Cs2NpPu2S6 (C2/m) | HSE06 | calculated least direct gap 1.95 eV